Computed values

- WMoO6 in P21/m, +2.25% biaxial strain in the (001) plane, other dimensions held: rev-vdW-DF2 mean distance to the nearest neighbour 1.793 Å, shortest distance from W to its first shell of neighbours 1.709 Å, longest distance from W to its first shell of neighbours 2.130 Å